Task: estimate the hybrid DFT (HSE06) result for InAsSSe3 in P1.
Answer: E$_{form}$ -0.27 eV/atom

Task: estimate the DFT (LDA) result for Ga1 N2 Si1 V4 in P-6m2, #187 (remark: doubtful: it includes the strain energy of another functional's geometry).
Answer: E$_{form}$ -1.03 eV/atom

Task: estimate the hybrid DFT (HSE06) result for O4 Sb1 Y1 in I4$_1$/a, #88.
Answer: E$_{form}$ -2.42 eV/atom

Task: estimate the hybrid DFT (HSE06) result for La3 Sb2 Te1 in P-3m1, #164.
Answer: E$_{form}$ -1.66 eV/atom

Task: estimate the DFT (r2SCAN) result for Li1 Na5 O6 in R32, #155.
Answer: E$_{form}$ -1.15 eV/atom

Q: What does r²SCAN+rVV10 give for SrMgMnPt2 in I-4m2 (remark: not the ground state; doubtful: it includes the strain energy of another functional's geometry)?
A: The E$_{form}$ is -0.76 eV/atom.

Q: What does DFT (r2SCAN) give for barium orthostannate (Ba$_2$SnO$_4$) in P2$_1$/m, #11?
A: The E$_{form}$ is -2.40 eV/atom.

Q: What does rVV10 give for Bi3AlSe6 in R3m?
A: The E$_{form}$ is -0.43 eV/atom.

Q: What does r²SCAN+rVV10 give for Al5 Pt1 Ti1 W1 in Pmm2, #25?
A: The E$_{form}$ is -0.44 eV/atom.

Q: What does BEEF-vdW give for Sb1 Ta2 Ti1 in P4$_2$/mmc, #131?
A: The E$_{form}$ is -0.14 eV/atom.

Q: What does DFT (r2SCAN) give for ordered KGa$_{0.5}$In$_{0.5}$O$_2$ in P2/m, #10?
A: The E$_{form}$ is -1.83 eV/atom.

As measured, AlAsO4 (P3121) has a formation enthalpy of -1431.1 kJ/mol (298.15 K).
Q: What does DFT (LDA) give for aluminum arsenate (AlAsO$_4$) in P2/c, #13?
A: The E$_{form}$ is -2.22 eV/atom.